According to r2SCAN, Al4Cu5 (No. 139) (-2% axial strain in the [100] direction) has a density of states within about 0.2 eV of the Fermi energy of 0.287 states/eV per atom, an elastic strain energy of 2.058 meV per atom and a uniaxial stress σ (positive in tension) of -2.892 GPa.
At the HSE12 level, W5Co (Cmmm) shows a density of states within about 0.2 eV of the Fermi energy of 0.320 states/eV per atom, a spin polarisation of the electronic states near the Fermi level of 24.53 % and a maximum spin magnetic moment on a single atom of 2.125 μ_B.
At the r2SCAN level, AlPt2Mn (No. 65) (remark: not the ground state) shows a density of states within about 0.2 eV of the Fermi energy of 0.265 states/eV per atom, an average band velocity magnitude at EF of 7.380 10⁵ m/s, a spin polarisation of the electronic states near the Fermi level of 14.09 %, a shear modulus (VRH average) of 84.47 GPa, an isotropic Young's modulus in the Voigt–Reuss–Hill (VRH) scheme of 221.2 GPa and a maximum spin magnetic moment on a single atom of 4.118 μ_B.
According to PBEsol, CoGaF6 (No. 148) (under an applied pressure of 2.5 GPa) has a density of states within about 0.2 eV of the Fermi energy of 0.740 states/eV per atom, a spin polarisation of the electronic states near the Fermi level of -100 % and a maximum spin magnetic moment on a single atom of 3.112 μ_B.
At the SCAN level, MoNb2WAs4 (No. 25) shows a density of states within about 0.2 eV of the Fermi energy of 0.446 states/eV per atom.
At the PBEsol level, Pd5Ag3 (No. 12) (C2/m atomic arrangement with 46% mixed pairs) shows a density of states within about 0.2 eV of the Fermi energy of 0.878 states/eV per atom and a relative energy vs. Imm2 ordering of -10.60 meV per atom.
According to HSE06+D3(BJ), Nb2ZrSe4Te2 (P-3m1) has a density of states within about 0.2 eV of the Fermi energy of 0.366 states/eV per atom.
At the PBEsol level, calcium iridate (No. 182) (under an applied pressure of 4 GPa) shows a density of states within about 0.2 eV of the Fermi energy of 0.526 states/eV per atom.
At the r2SCAN level, Ni4Pt3Mn (No. 123) (+1% (001) biaxial strain) (remark: not the ground state) shows a density of states within about 0.2 eV of the Fermi energy of 0.798 states/eV per atom, a spin polarisation of the electronic states near the Fermi level of -58.45 % and a maximum spin magnetic moment on a single atom of 3.777 μ_B.
At the HSE06+D3(BJ) level, ordered ZrS1.5Se0.5 (No. 42) (under an applied pressure of 4 GPa) shows a density of states within about 0.2 eV of the Fermi energy of 0.152 states/eV per atom.
At the HSE06 level, SbAl3N2P2 (P3m1) shows a density of states within about 0.2 eV of the Fermi energy of 0.143 states/eV per atom.
At the HSE06 level, Pd5Zn4Al (P4/mmm) shows a density of states within about 0.2 eV of the Fermi energy of 0.255 states/eV per atom.
According to LAK, PbSiGe2 (No. 25) (-1.5% (001) biaxial strain) has a density of states within about 0.2 eV of the Fermi energy of 0.049 states/eV per atom.
According to PBEsol, PbSr2RhO5 (Immm) (remark: doubtful: the average over energy may be far from the value at the Fermi level itself, and can even change the other way) has a density of states within about 0.2 eV of the Fermi energy of 0.381 states/eV per atom.
According to r2SCAN, Mo3Co4 (No. 139) (remark: doubtful) has a density of states within about 0.2 eV of the Fermi energy of 1.039 states/eV per atom.
According to r2SCAN, AgV3 (No. 221) (under an applied pressure of 7.5 GPa) has a density of states within about 0.2 eV of the Fermi energy of 1.578 states/eV per atom and an average band velocity magnitude at EF of 2.508 10⁵ m/s.
At the OFR2 level, Au2CuSn (P4/mmm) shows a density of states within about 0.2 eV of the Fermi energy of 0.311 states/eV per atom and an average band velocity magnitude at EF of 10.27 10⁵ m/s.
At the PBEsol level, W2NbGe2Si4 (No. 42) (-0.75% axial strain in the [010] direction) shows a density of states within about 0.2 eV of the Fermi energy of 0.284 states/eV per atom, an elastic strain energy of 1.063 meV per atom and a uniaxial stress σ (positive in tension) of -3.277 GPa.
At the PBEsol level, AuMnSc2C (No. 123) (remark: not the ground state) shows a density of states within about 0.2 eV of the Fermi energy of 0.940 states/eV per atom, a spin polarisation of the electronic states near the Fermi level of -34.51 %, a μ_orb of the most magnetic element of -0.010 μ_B, a shear modulus (VRH average) of 72.84 GPa, an isotropic Young's modulus in the Voigt–Reuss–Hill (VRH) scheme of 167.5 GPa and an elastic stiffness constant C11 of 235.1 GPa.
According to LDA, 1T-niobium(IV) telluride (-2.4% axial strain in the [11-20] direction) has a density of states within about 0.2 eV of the Fermi energy of 0.681 states/eV per atom and an average band velocity magnitude at EF of 4.334 10⁵ m/s.
At the HSE06+D3(BJ) level, SbSe2 (No. 194) shows a density of states within about 0.2 eV of the Fermi energy of 0.426 states/eV per atom.
At the rSCAN level, LaNiCuSi2 (P4/nmm) (+0.5% biaxial strain in the (001) plane) shows a density of states within about 0.2 eV of the Fermi energy of 0.374 states/eV per atom.
At the PBEsol level, PbGe3 (R3m) (on the lattice of SnGe3) shows a density of states within about 0.2 eV of the Fermi energy of 0.122 states/eV per atom.
According to r2SCAN, Hf2Zr3N4 (P-3m1) (-1.5% biaxial strain in the (0001) plane) (remark: doubtful: the average over energy may be far from the value at the Fermi level itself, and can even change the other way) has a density of states within about 0.2 eV of the Fermi energy of 0.366 states/eV per atom.
At the BEEF-vdW level, Hf2PdNi3Al2 (P3m1) (-0.5% uniaxial strain along [11-20]) shows a density of states within about 0.2 eV of the Fermi energy of 0.603 states/eV per atom.
According to r2SCAN, RuVMo2N2 (Amm2) has a density of states within about 0.2 eV of the Fermi energy of 0.857 states/eV per atom.
At the r2SCAN level, Pt5MnSb (No. 123) (constrained to the MnCu5Sb lattice) shows a density of states within about 0.2 eV of the Fermi energy of 0.349 states/eV per atom, a spin polarisation of the electronic states near the Fermi level of 33.62 %, a maximum spin magnetic moment on a single atom of 3.930 μ_B and a μ_orb of the most magnetic element of 0.035 μ_B.
According to HISS+SOC, PtNiSi2 (No. 31) has a density of states within about 0.2 eV of the Fermi energy of 0.218 states/eV per atom.
According to PBEsol+SOC, HfFe2 (Fd-3m) has a density of states within about 0.2 eV of the Fermi energy of 0.852 states/eV per atom, a maximum spin magnetic moment on a single atom of 1.702 μ_B and a maximum on-site orbital magnetic moment (absolute value) of 0.051 μ_B.
At the AM05 level, α-ditantalum carbide (No. 164) shows a density of states within about 0.2 eV of the Fermi energy of 0.235 states/eV per atom, an average band velocity magnitude at EF of 4.473 10⁵ m/s, a shear modulus (VRH average) of 152.1 GPa, an isotropic Young's modulus in the Voigt–Reuss–Hill (VRH) scheme of 386.1 GPa, an elastic stiffness constant C11 of 508.8 GPa and an elastic stiffness constant C12 of 173.8 GPa.
According to r2SCAN+SOC, Cu5La (No. 216) has a density of states within about 0.2 eV of the Fermi energy of 0.488 states/eV per atom.
At the r2SCAN level, SnAgGe2Te4 (No. 10) (+1.5% axial strain in the [010] direction) shows a density of states within about 0.2 eV of the Fermi energy of 0.437 states/eV per atom.